Calculated properties

zinc-blende GaP (F-43m), Sn on P's site, charge -1 by r²SCAN (remark: such values missed their lab check, which had only other elements; one k-point can split like atoms by about 0.3 eV) → initial-state Ga 2p core-level binding-energy shift relative to the perfect crystal, averaged over 4 atoms 2.5 Å from the defect center -0.85 eV, initial-state P 2p core-level binding-energy shift relative to the perfect crystal, averaged over 12 atoms 3.9 Å from the defect center -0.32 eV